DFT results

formula	symmetry	case	theory	remark	result
HfTeH2(11-20) slab	R3m	5.3 Å film	HSE	-	calculated VBM–CBM gap 1.5 eV
In5Ga2AsSb6	Cm	neutral Ga vacancy (next to 1 As and 3 Sb), 42-atom cell	GGA-PBEsol	doubtful: the moment doesn't fit the electron count, so bands are partly filled on this k-mesh	net spin magnetization integrated over the cell 0.848 μ_B; largest on-site spin moment 0.117 μ_B
cobalt distannide	I4/mcm	Ge substitutional on Co, 1 in 8	HSE	-	DOS near E_F (about ±0.4 eV) 0.378 states/eV per atom
GaMoO4F(100) slab	P4/nmm	16.9 Å film	HSE	-	E_vac − E_CBM 4.6 eV
kesterite copper zinc germanium sulfide	-	Pb substitutional on Zn, 1 in 5	HSE	doubtful: it includes the strain energy of another functional's geometry	substitution energy E_sub 2.1 eV
Cs3RbBr4	I4/mmm	Ba substituting for Rb, 1 in 5	r2SCAN+D3(BJ)+SOC	doubtful	substitution energy E_sub 0.9 eV
Ba-Ag compound BaAg2	Cmmm	-	HSE	doubtful	DOS near E_F (about ±0.4 eV) 0.343 states/eV per atom
Rh-Ga compound Rh3Ga	I4/mmm	(100) surface, 7.7 Å film	PET-MAD-S 1.6 (machine-learned potential)	-	surface energy σ 2.2 J m-2
vanadium tantalum oxide (VTaO4)	P2_1/c	(001) surface, 7.5 Å film	r2SCAN+D3(BJ)	-	E_vac − E_CBM 4.4 eV
In2TeSe	R-3m	(11-20) surface, 8.5 Å film	WC	doubtful	vacuum work function 4.3 eV
indium aluminum nitride (InAl3N4)	Amm2	neutral Al-site vacancy (site 2 of 2), 32-atom cell	r²SCAN	-	calculated largest gap near E_F 0.791 eV; calculated electronic gap between occupied and empty levels 0.155 eV
Sb6Se6Te2S	Cm	-	HSE06+D3	-	volume per atom 28 Å^3/atom